With r²SCAN, we obtain for monoclinic Cu₈Ga₂Si [C2/m, monoclinic] a ρ × λ (worst axis) of 9.68 ×10⁻¹⁶ Ω m².